{"formula": "Y-doped polar orthorhombic HfO2 (Pca2₁) with Y on 6.25% of cation sites and charge-compensating vacancies on 1.56% of O sites", "case": "on a (001) polar-phase template at 0% epitaxial strain, in its own energetically favored orientation, one Hf30Y2O63 quasirandom configuration", "xc": "HSE06 on r2SCAN+rVV10 geometries", "remark": "not checked against measurements", "highest occupied level relative to that of the polar Pca2_1 film, aligned at the anions [eV]": 0.00, "lowest unoccupied level relative to that of the polar Pca21 film, aligned at the anions [eV]": 0.00}
{"formula": "low-density non-crystalline InGaZnO4 (mass density 5.24 g/cm³)", "case": "metal atom (of those within 4 Å) whose 1s level changes most at interstitial H (charge +1)", "xc": "r2SCAN ΔSCF", "remark": "not checked against measurements; a learned potential made the glass; some sites aren't minima in HSE06; some sites include a lasting rearrangement of the glass", "1-sigma scatter of the Ga 2p core-electron binding energy shift (ΔCEBE) across 13 sites where the atom concerned is gallium [eV]": 0.22}
{"formula": "Pt(CH3)3Cp adsorbed on Si-terminated PtSi(011) (axes b < a < c) precovered with 15.8 Si per nm²", "case": "A = 1.58 nm²", "xc": "r2SCAN+rVV10//rev-vdW-DF2", "remark": "the same calculation in rev-vdW-DF2 missed its lab check on clean surfaces; the search may have missed a lower arrangement of the layer", "formation energy (against Pt(CH3)3Cp(g)) [eV]": -0.68}
{"formula": "gas-phase dissociation GeMe2(CF3) → GeMe(CF3) + CH3", "xc": "CCSD(T)//ωB97X-D3(BJ)", "remark": "not checked against measurements", "dissociation energy at 0 K [eV]": 2.05}
{"formula": "HfO4Zr", "sg": "Pc", "case": "oxygen-site fluorine neighboring hafnium-site scandium, polar orthorhombic phase, Hf and Zr in alternate (001) planes, charge -1, spin 1/2, on the O site with 2 Hf and 1 Zr at a mean 2.11 Å, about C1 symmetry, nucleus: O with 2 Hf at 2.13 to 2.27 Å and 2 Zr at 2.14 to 2.17 Å, 2.17 Å from the atom with the most spin", "xc": "r2SCAN on HSE06 geometries", "remark": "in a test radical the isotropic part was over 25% off the all-electron value", "a_iso(¹⁷O) [MHz]": -9.99, "electron–nuclear dipolar coupling constant T for ¹⁷O (A∥ = A_iso + 2T) [MHz]": -5.03}
{"formula": "bare Pt(111) surface", "case": "ordered monolayer of the alcohol C10H5F17O (R-OH → RO* + ½ H2, R = 1H,1H,2H,2H-perfluorodecyl), areal density 3.75 nm⁻², 1-molecule supercell", "xc": "BEEF-vdW on rev-vdW-DF2 geometries", "remark": "not checked against measurements", "per-molecule reaction energy ΔEr (from the uncoated surface and gaseous reactant, ΔEr < 0 favorable) [eV]": -0.03, "substrate work function before coating [eV]": 5.92}
{"formula": "GaN", "case": "gallium-site cadmium neighboring gallium-site iron, charge 0, spin 2, about C1 symmetry, nucleus: Ga with 4 N at 1.93 to 1.99 Å, 3.17 Å from the atom with the most spin", "xc": "r2SCAN on HSE06 geometries", "CQ(⁶⁹Ga) [MHz]": 13.2, "net unpaired spin inside the atomic Voronoi polyhedron [electrons]": 0.006}
{"formula": "(101) surface of α-cristobalite SiO2 with 4.9 Q³ silanols per nm²", "case": "reaction O-SnMe3* + H2O → O-SnMe2(OH)* + CH4 (co-reactant's ligand exchange; following O-H* + SnMe4 → O-SnMe3* + CH4; the grafted Sn is bonded to one O of the surface), simulation cell of area 1.63 nm²", "xc": "rev-vdW-DF2//r2SCAN+rVV10", "remark": "r2SCAN+rVV10 missed its lab check on barriers", "E_act (adsorbed reactants → TS) [eV]": 1.53, "energy of the transition state with respect to the infinitely separated reactants [eV]": 0.82, "reverse energy barrier from the product state before desorption [eV]": 1.75}
{"formula": "HfO2", "sg": "Pca21", "case": "Al on Hf's site next to a vacancy of O, charge +2, spin 1/2, on the O site with 4 Hf at a mean 2.18 Å, about C1 symmetry, nucleus: Hf with 7 O at 2.05 to 2.28 Å, 3.7 Å from the atom with the most spin", "xc": "HSE06 hybrid DFT", "remark": "the electron may be partly the host's own; the isotropic part lacks core polarization", "smallest-magnitude principal value of the ¹⁷⁷Hf hyperfine tensor [MHz]": -5.89, "intermediate-magnitude principal value of the ¹⁷⁷Hf hyperfine tensor [MHz]": -6.54, "¹⁷⁷Hf principal hyperfine coupling constant (largest in magnitude) [MHz]": -6.66}
{"formula": "SiH3N(CH3)2(a) → SiH2N(CH3)2(a) + H(a) on Si-terminated TaSi2(10-12) predosed to a coverage of 6.5 I atoms/nm²", "case": "A = 1.53 nm²", "xc": "harmonic transition-state theory on optB88-vdW//rev-vdW-DF2", "remark": "the same calculation in rev-vdW-DF2 missed its lab check on clean surfaces' barriers; the surface itself rearranges; the search may have missed a lower arrangement of the layer; may be too fast, as any rise to the separated fragments isn't counted", "log10(reaction probability per collision from the gas) at 300 °C, site blocking by the layer ignored": -20.2}
{"formula": "an O vacancy near the interface of SiO2 on the polar faces of GaN", "case": "3.0 Å into the amorphous SiO2 from interface 1, the Ga face, (0001), of GaN against SiO2, total charge 0, reaction: among the atoms of Si-Si + HF, a step that breaks Ga-F, Si-Si and O-H and forms Ga-H, Si-F and Si-F", "xc": "r2SCAN+rVV10", "remark": "one path at one site in one model; not checked against measurements", "reaction energy [eV]": -1.18}
{"formula": "Ge(100)-(2×1) with each dimer capped by two Cl, one per atom, plus 3.1 adsorbed O per nm²", "case": "cell area 1.28 nm²", "xc": "r2SCAN+rVV10", "remark": "a rebuilt layer, which a real surface needn't reach; this method missed its lab check on level shifts", "valence band maximum of the slab's upper half relative to vacuum [eV]": -6.38, "E_CBM − E_vac for the slab's top half [eV]": -5.05}